DFT results

When a Ni cluster of 5 atoms on the Si(111) surface, each top Si site bearing a single CH3 (lowest heaped or upright form) is calculated with r2SCAN+rVV10 (remark: may include a change of the surface itself; an atom lies within the surface), the minimum Ni-Ni interatomic distance in the cluster is 2.28 Å, the minimum distance to surface H atoms is 1.67 Å, the net spin magnetisation of the cluster by Hirshfeld partitioning is 0.0 μ_B and the cluster adhesion energy referenced to the unrelaxed gas-phase cluster in its supported shape (positive means bound) is 11.40 eV.

When Ni6 cluster adsorbed on monolayer WS2 (lowest heaped or upright form) is calculated with r2SCAN+rVV10, the minimum Ni-Ni interatomic distance in the cluster is 2.24 Å, the minimum distance to surface S atoms is 2.09 Å, the total Bader charge of the cluster is 0.87 e, the net spin magnetisation of the cluster by Hirshfeld partitioning is 4.0 μ_B and the cluster adhesion energy referenced to the unrelaxed gas-phase cluster in its supported shape (positive means bound) is 5.59 eV.

We ran r2SCAN+rVV10 on a cluster of 2 Ni atoms on the bare MgO(100) surface (lowest heaped or upright form) and found that its minimum Ni-Ni interatomic distance in the cluster is 2.08 Å, its minimum distance to surface O atoms is 1.84 Å, its total Bader charge of the cluster is -0.17 e, its net spin magnetisation of the cluster by Hirshfeld partitioning is 2.0 μ_B and its cluster adhesion energy referenced to the unrelaxed gas-phase cluster in its supported shape (positive means bound) is 2.03 eV.

We ran r2SCAN+rVV10 on a 4-atom Ni cluster on bare WC(0001), ending in W (lowest heaped or upright form) and found that its minimum Ni-Ni interatomic distance in the cluster is 2.34 Å, its minimum distance to surface W atoms is 2.44 Å, its total Bader charge of the cluster is -1.04 e, its net spin magnetisation of the cluster by Hirshfeld partitioning is 2.0 μ_B and its cluster adhesion energy referenced to the unrelaxed gas-phase cluster in its supported shape (positive means bound) is 10.53 eV.